gaseous Ta(NH2), name: amidotantalum
functional: binary-encounter-Bethe (BEB) theory on G0W0 levels//ωB97X-D3(BJ)
remark: not checked against measurements
total electron ionization cross section at 50 eV: 10.5 Å²
total electron ionization cross section at 70 eV: 10.4 Å²
total electron ionization cross section at 100 eV: 9.61 Å²
total electron ionization cross section at 200 eV: 7.23 Å²
total electron ionization cross section at 500 eV: 4.11 Å²
total electron ionization cross section at 1000 eV: 2.46 Å²

MgZnO<sub>2</sub>, Pmc2₁ phase, with 12.5% of Zn replaced by Al (2.6 × 10^21 cm^-3), ordered alloy phase, periodic dopants in the neutral charge state, undoped r2SCAN lattice vectors, spin-orbit effects omitted
functional: LAK on r2SCAN geometries
remark: the same calculation in HSE06 missed its lab check
theoretical band gap change of the undoped host at the same electron concentration in a jellium background: -0.029 eV
increase in the absorption threshold energy on adding the same number of electrons to the undoped host in jellium: 1.556 eV
m*<sub>e</sub>,opt of the undoped host at matched carrier density with jellium compensation: 0.595 m₀
unscreened plasma frequency of the undoped host with the same number of electrons in a jellium background: 2.48 eV

HCl-induced splitting of Hf(OH)F<sub>2</sub>-OHf(OH)<sub>3</sub> (HfO<sub>2</sub> model cluster) at its Hf–O bond under aqueous conditions, 3 additional explicit water molecules, 1 M preassociated etchant, incoming ligand binds to the metal first
functional: ωB97M-V/SMD//B3LYP-D4
remark: this method missed its lab check; the change with temperature is unreliable; the metal has fewer neighbors than in many solids, so may react far more easily than its film; the metal may hold too few waters; ωB97M-V's barriers on metals are below measured ones; forms with a further bridge, which can be much lower, were left out
effective activation Gibbs energy at 80 °C (maximum rise above the lowest preceding minimum, reactants included): 68.1 kJ/mol
base-10 logarithm of the per-bond Eyring rate in s⁻¹ at 80 °C and a pre-associated etchant concentration of 1 mol L⁻¹: 2.8

GeO2 on Ge(001), Ge atom (bonded to 3 O at 1.75 to 1.76 Å and 1 Ge at 2.47 Å; 1.4 Å from the defect's centre; 1.0 Å into the amorphous GeO2 from the interface) at an O vacancy (charge 0; 0.1 Å into the amorphous GeO2 from the interface) in a stack
functional: PBEsol ΔSCF on HSE06 geometries
remark: atoms' shifts narrowly missed their lab check; one small model of the interface; includes this model's interface dipole
Ge 2p CLS vs. the average BE inside defect-free Ge: 1.15 eV
initial-state contribution to the Ge 2p core-level shift relative to the mean line position inside the defect-free Ge: 0.11 eV
Ge 2p final-state shift, referenced to the mean peak position in the interior of the pristine Ge: 1.04 eV